DFT results

DFT-r2SCAN run on InN, W incorporated on the In sublattice, sublattice concentration 1/18 finished: calculated maximum bandgap in the neighbourhood of the Fermi energy = 0.237 eV, calculated energy gap between occupied and unoccupied states = 0.000 eV [experiment: undoped InN (wurtzite, P63mc): band gap 0.69 eV (0 K)]
r²SCAN+D3(BJ) run on PbMnBr4 (P2/m) finished: net magnetization = 0.83 μB/atom